## reaction Rh(acac)(cod)* → Rh(acac)* + cod* on Rh(211) precovered with 4.5 Si per nm², 1.78 nm² cell, acac: acetylacetonate, cod: 1,5-cyclooctadiene
harmonic transition-state theory on RPBE//rev-vdW-DF2 results
remark: DFT didn't follow the whole path; may be too fast, as any rise to the separated fragments isn't counted
log10 of the forward rate constant in s⁻¹ at 200 °C: -0.4
log10 of the forward rate constant in s⁻¹ at 300 °C: 2.2
log10 of the forward rate constant in s⁻¹ at 400 °C: 4.0
log10 of the probability of reaction per surface impingement from the gas at 300 °C: -16.4